First-principles data

Ta3V in P2/m, -1.6% biaxial strain in the (001) plane / PBEsol / unit cell dimension a: 2.758 Å / lattice parameter b: 4.447 Å / length of lattice vector c: 5.424 Å / volumetric mass density: 15.05 g/cc / mean NN distance: 2.730 Å / d_min(Ta–first shell): 2.721 Å
CdHg2Te3 in P3m1 / MACE-MPA-0 (machine-learned potential) / G_Hill: 13.53 GPa / Young's modulus E in the Hill approximation: 36.05 GPa / c11: 58.98 GPa / c12: 27.18 GPa / c13: 22.26 GPa / c33: 61.33 GPa
Pb2SSe in C2/m / PET-OMat-S (machine-learned potential) / formation energy: -0.55 eV/atom
K4AlTaCl12 in R-3m / HSE06@PBE / computed minimum vertical band gap: 2.888 eV